DFT results

When interstitial Si in diamond-cubic Ge (Fd-3m) (neutral) is calculated with r2SCAN + T-matrix and Boltzmann transport (remark: this method missed its lab check), the threshold defect concentration (lowering the lattice thermal conductivity at 300 K by 10%) is 5.5e+18 cm⁻³ and the threshold defect concentration (lowering the lattice thermal conductivity at 300 K by 50%) is 9.7e+19 cm⁻³. We ran r2SCAN+rVV10 on one He atom in amorphous Si2N2O (at one cell's lowest site, centred 2.76 Å from the nearest atom of the undisturbed glass, closest contact He to N 2.78 Å, at rest) (remark: a learned potential made the glass) and found that its Bader charge of He is -0.02 e, its largest displacement of an atom of the glass is 0.03 Å and its strain energy of the glass is 0.00 eV. We ran r2SCAN+rVV10 on a Pca2_1 HfO2 (110) slab in vacuum (8 cation layers) (c as polar axis, peroxo groups on both surfaces from 3 additional O per 36 Å² on each) (remark: not checked against measurements) and found that its effective coordination number in cation layer 7 (counted from the face with the higher vacuum level) is 7.0 and its effective coordination number in cation layer 8 (counted from the face with the higher vacuum level) is 6.7. We ran B2GP-PLYP-D3(BJ)//ωB97X-D3(BJ) on the gas-phase ion-pair formation e⁻ + MoOCl(NMe2) → MoO(NMe2)⁺ + Cl⁻ + e⁻ (remark: not checked against measurements; a ground state's spin is unsure) and found that its thermochemical threshold energy at 0 K is 8.05 eV. When the gas-phase dissociative ionization e⁻ + AsHMe2 → AsMe2⁺ + H + 2 e⁻ is calculated with CCSD(T)//ωB97X-D3(BJ) (remark: not checked against measurements), the thermochemical threshold energy at 0 K is 10.92 eV. We ran r2SCAN+rVV10 on Cl on Sb's site in zinc-blende GaSb (F-43m) (remark: this charge state isn't settled) and found that its Bader charge of the Cl atom (defect charge +2) is -0.66 e, its Bader charge of the Cl atom (defect charge 0) is -0.70 e and its Bader charge of the Cl atom (defect charge -2) is -0.73 e. We ran PBEsol + Boltzmann transport with a constant mean free path on tetragonal Nb5Si3 (I4/mcm) (r2SCAN lattice parameters and atomic positions) (remark: the same calculation in r2SCAN missed its lab check) and found that its ordinary weak-field Hall coefficient at 295 K (negative if electron-like) (field along a) is -4.37 ×10⁻¹⁰ m³/C, its ordinary weak-field Hall coefficient at 295 K (negative if electron-like) (field along c) is -5.21 ×10⁻¹⁰ m³/C and its ordinary weak-field Hall coefficient at 295 K (negative if electron-like) (averaged over directions) is -4.65 ×10⁻¹⁰ m³/C. We ran ωB97M-V//ωB97X-D3(BJ) on gaseous MoSCl4 (name: tetrachlorosulfidomolybdenum) (remark: not checked against measurements) and found that its vertical ionization energy is 10.76 eV, its vertical electron affinity is 4.02 eV, its adiabatic electron affinity is 4.29 eV and its anion vertical detachment energy is 4.41 eV. When the gas-phase reaction Sr(OEt)2 → SrH(OEt) + MeCHO is calculated with CCSD(T)//PBE0-D3(BJ) (remark: not checked against measurements), the reaction enthalpy at 298 K is 226.8 kJ/mol. When chromium on a lattice site in c-Si (defect conc. 1E20/cm³, zero charge, 2 unpaired e⁻, temp. 300 K, relaxation-time approx.) is calculated with HSE06 (partly with r2SCAN force constants) + T-matrix and Boltzmann transport (remark: the same calculation in r2SCAN missed its lab check; leaves out scattering by the defect's spin or reorientation; from a small supercell, whose images affect the defect strongly), the phonon frequency (below which 50% of the heat is carried) is 1.5 THz and the phonon mean free path (below which 50% of the heat is carried) is 1800 nm. When bis(cyclopentadienyl)cobalt adsorbed on a full inhibitor layer of bis(dimethylamino)dimethylsilane (bound by SiMe2(NMe2)2 + H* → SiC4H12N* + C2H7N; 2.1 per nm²) on non-crystalline SiO2 with 4.1 surface OH groups per square nanometer (1.45 nm² of surface per supercell) is calculated with transition-state theory on optB88-vdW//r2SCAN+rVV10 (remark: not checked against measurements; one patch of a glass that a learned potential made; the slab has a lower form; with estimated vibrations), the Arrhenius activation energy of molecular desorption (250 °C) is 0.86 eV, the log10 of the rate constant of molecular desorption in s⁻¹ (150 °C) is 5.9, the log10 of the rate constant of molecular desorption in s⁻¹ (250 °C) is 7.9 and the log10 of the rate constant of molecular desorption in s⁻¹ (350 °C) is 9.2. When an In atom (bonded to 6 O; 3.79 Å from the defect) at an O vacancy holding one H (charge +1; as H on metal; the missing O was bonded to 1 In, 1 Ga and 2 Zn; nearest metals Zn at 2.0 Å, Zn at 2.0 Å, In at 2.5 Å, Ga at 2.9 Å and Ga at 3.2 Å) in amorphous In-Ga-Zn oxide (In:Ga:Zn = 3:1:2) is calculated with r²SCAN (remark: such values missed their lab check, which had only other elements; a learned potential made the glass; the sign means little, as η is near 1), the quadrupole coupling C_Q of ¹¹⁵In is -296 MHz and the field-gradient asymmetry η is 0.99. We ran ωB97M-V//ωB97X-D3(BJ) on dissociative attachment (e + Nb(OH) → OH⁻ + Nb, gas phase) (remark: not checked against measurements) and found that its thermochemical threshold energy at 0 K is 3.00 eV. When the aqueous [MoCl4(H2O)2]⁻ ion (octahedrally coordinated, quartet spin state) is calculated with ωB97M-V/SMD//B3LYP-D4 with no outer waters, the HOMO energy is -7.992 eV, the LUMO energy (may be a diffuse state) is 0.544 eV, the continuum solvation energy is -306.6 kJ/mol and the dipole moment (about the center of mass) is 15.50 D. We ran r2SCAN-D4//ωB97X-D3(BJ) on B⁺ production in the gas phase through e⁻ + BO → B⁺ + O + 2e⁻ (remark: not checked against measurements) and found that its thermochemical threshold energy at 0 K is 17.34 eV. When Cl_ad on free-standing ML 2H-MoTe2 is calculated with HSE06 (remark: not checked against measurements), the formation energy when neutral (from Cl2 gas) is 0.22 eV. We ran LAK on r2SCAN geometries on an O atom (bonded to 2 In, 1 Ga and 1 Zn at 1.94 to 2.36 Å) in amorphous InGaZnO4 (cooled at 270 K/ps) (defect-free, quenched sample 5) (remark: such values missed their lab check; a learned potential made the glass) and found that its quadrupole coupling C_Q of ¹⁷O is 1.53 MHz. We ran LC-ωPBE-D3(BJ)/SMD//B3LYP-D4 on hydrolytic Si–C scission aided by NH3(aq) in the SiF3-CH3 cluster representing a low-k SiCOH dielectric (3 additional explicit H₂O, etchant at 1 mol L⁻¹, associative reaction path) (remark: this method missed its lab check) and found that its Gibbs energy barrier at 25 °C (largest rise from the reactants or any minimum reached first) is 141.0 kJ/mol and its log10 of the Eyring rate per bond in s⁻¹ (25 °C, 1 mol/L of etchant) is -11.9. We ran RPBE on cubic TiN (Fm-3m) ([100] tensile test at a constant confining pressure of 8 GPa, other stresses relaxed, stress and strain measured from the hydrostatically compressed state) and found that its true tensile stress (at 1% tensile strain) is 5.51 GPa, its true tensile stress (at 2.5% tensile strain) is 12.5 GPa, its true tensile stress (at 5% tensile strain) is 21.7 GPa and its true tensile stress (at 7.5% tensile strain) is 28.3 GPa. We ran HSE06 on r2SCAN geometries on an O atom (bonded to 2 In and 2 Zn; 3.37 Å from the defect) at interstitial H (charge -1; as H on metal; nearest metals Zn at 1.7 Å, In at 1.8 Å, In at 3.1 Å, Zn at 3.1 Å and In at 3.3 Å) in amorphous In-Zn oxide (In:Zn = 1:1) (remark: such values missed their lab check; a learned potential made the glass; usually not the lowest form at this charge; includes a lasting rearrangement of the glass; the sign means little, as η is near 1) and found that its quadrupole coupling C_Q of ¹⁷O is 3.35 MHz. When the gas-phase dissociation Nb(NtBu)Cl2 → Nb(NtBu)Cl + Cl is calculated with ωB97M-V//ωB97X-D3(BJ) (remark: not checked against measurements), the bond dissociation energy at 0 K is 4.96 eV. We ran r2SCAN-D4//ωB97X-D3(BJ) on the gas-phase abstraction Ru(EtCp)(dmpd) + OH → Ru(cyclo[C(CHCH3)CHCHCHCH])(dmpd) + H2O (dmpd: 2,4-dimethylpentadienyl) (remark: the same calculation in ωB97M-V missed its lab check on transition metals' reaction enthalpies) and found that its reaction enthalpy at 298 K is -127.5 kJ/mol. We ran r2SCAN+rVV10//rev-vdW-DF2 on hydrogen transfer to the surface (AlH(CH3)2* → Al(CH3)2* + H*) on θ-CuAl2(001) with Al termination and an initial Cu adatom density of 21.9 nm⁻² (slab area 1.46 × 10⁻¹⁴ cm² per cell) (remark: this method puts whole depositions too far uphill; the surface itself rearranges; the layer rearranges into a lower form than its reference; it may split as it lands; an adsorbed state may be short-lived; the layer has a lower arrangement that the search missed; the layer is metastable; the products may have a lower form, or attract) and found that its reaction energy (each species adsorbed separately) is 0.47 eV. When an ordered monolayer of the thiol C11H24OS (R-SH → RS* + ½ H2, R = 11-hydroxyundecyl) on adsorbate-free Mo(110) surface (4.09 molecules/nm², 2 per cell) is calculated with optB88-vdW on rev-vdW-DF2 geometries (remark: not checked against measurements; noisy by about 0.05 eV), the work function of the uncoated surface is 4.86 eV.